DFT results

Within DFT (PBEsol), hexagonal La3Mg3Ni2Zn in P-62m is found to have a calculated density of 5.59 g/cm³ and a density of states at the Fermi level of 0.71 per eV per atom.
the cubic AsClLi6O5 (211) surface in F-43m was studied in r2SCAN meta-GGA, where its surface energy σ equals 0.7 J/m2.